DFT results

Calculations on TaIn3O7 (space group C222_1) with HSE06 hybrid DFT yield a calculated E_gap of 2.8 eV. With r2SCAN meta-GGA, we obtain for the Al7GaLa7PbO24(211) surface (space group P1) an E_surf of 1.5 J/m².